Simulation summary

Calculations on KTlBr₂ (space group R3̄m, no. 166) (same cell size and shape as KTlI₂) with DFT (r2SCAN) yield an incompressibility of 6 GPa. With PET-MAD-S 1.6 (machine-learned potential), we obtain for TaTi₄W₅ (space group P4/mmm, no. 123) a volume per atom of 16.2 Å³/atom. Calculations on HfMn₄Zn (space group F4̄3m, no. 216) with PET-OMat-S (machine-learned potential) yield a volume per atom of 13.1 Å³/atom. With DFT (r2SCAN), we obtain for IrInS₄ (space group P2/m, no. 10) a transverse elastic wave velocity in the polycrystal of 2.557 km s⁻¹ and a Debye temperature derived from elastic moduli of 314.5 K. Calculations on CS₂ (space group Cmce, no. 64) (under an applied pressure of 3 GPa) with rVV10 yield a computed direct band gap of 2.147 eV. With DFT (r2SCAN), we obtain for Si₂CGe (space group Cmm2, no. 35) a cell parameter a of 6.996 Å, a b-axis lattice constant of 14.05 Å, a unit-cell parameter c of 4.899 Å, a density ρ of 3.886 g cm⁻³, a mean nearest-neighbour distance of 2.059 Å and a shortest C–X distance (X in the first shell) of 1.931 Å. Measurements on AgBiTe2 (phase not stated) find a density of 8.14 g/cm³ (X-ray density). Calculations on AgBiTe₂ (space group I4̄2d, no. 122) with DFT (r2SCAN) yield a density ρ of 6.192 g cm⁻³, a mean nearest-neighbour distance of 2.866 Å, a cell parameter a of 6.716 Å, a unit-cell parameter c of 13.60 Å and an average Bi-site bond length (4 nearest neighbors) of 3.045 Å. Calculations on MgZn₃Se₂Te₂ (space group Pmm2, no. 25) with DFT (PBEsol) yield a volume per atom of 26.2 Å³/atom. Calculations on In₂Si₂O₇ (space group P2₁/m, no. 11) (uniaxial [100] strain of +1.5%) with DFT (PBEsol) yield a total energy per atom referenced to zero strain of 1.011 meV per atom and a uniaxial normal stress (compression negative) of 1.967 GPa. Calculations on MgGa₂O₄ (space group R3m, no. 160) with DFT (r2SCAN) yield a computed energy gap of 3.24 eV. Calculations on In₃GaAsSb₃ (space group R3m, no. 160) (+1.6% biaxial strain parallel to (101̄0)) with BEEF-vdW yield a volume per atom of 34.6 Å³/atom. Calculations on CaHF (space group F-43m) with hybrid DFT (HSE06) yield an optical transition energy (median) of 10.68 eV.